{"compound": "α-Sr2VO4", "space_group": "I4/mmm", "method": "r²SCAN+U+rVV10", "density [g/cm3]": 5.19, "formation energy ΔE_cp relative to the most competing phases [meV/atom]": -18}